Calculated properties

DD-PBE0 on HSE06 geometries predicts that S_O in MgO (charge +1, spin 1/2, about D2h symmetry, nucleus: Mg with 5 O at 1.95 to 2.14 Å and 1 S at 2.31 Å, 2.31 Å from the atom with the most spin, mean of 2 alike) has a quadrupole coupling eQVzz/h of ²⁵Mg of -7.26 MHz and a net spin on the atom (in its Voronoi cell) of -0.004 electrons. r2SCAN on HSE06 geometries gives Mg_Si-Mg_Si in 4H-SiC (4H polytype, charge +1, spin 5/2, on the hexagonal site of Si and the quasi-cubic site of Si, about Cs symmetry, nucleus: Mg with 4 C at 2.08 to 2.13 Å, part of the defect, 2.08 Å from the atom with the most spin, mean of 2 alike) a quadrupole coupling eQVzz/h of ²⁵Mg of -5.56 MHz and a net spin on the atom (in its Voronoi cell) of 0.128 electrons. DD-PBE0 on HSE06 geometries predicts that Mg_Al-Zn_Al in corundum (Al₂O₃) (charge 0, spin 1, about C1 symmetry, nucleus: Mg with 6 O at 1.93 to 2.07 Å, part of the defect, 1.99 Å from the atom with the most spin) has a quadrupole coupling eQVzz/h of ²⁵Mg of -4.82 MHz and a net spin on the atom (in its Voronoi cell) of -0.004 electrons.